Computed values

Co3 Ge2 Mo1 Si2 (P1, no. 1); rMS-RPBEl (remark: doubtful: it includes the strain energy of another functional's geometry); mixing enthalpy with respect to R3 MoCo3Si4 and R3 MoCo3Ge4: 20.10 meV atom⁻¹
MoCo3Si3Ge (P1); WC (remark: doubtful: it includes the strain energy of another functional's geometry); mixing enthalpy with respect to R3 MoCo3Si4 and R3 MoCo3Ge4: 17.82 meV atom⁻¹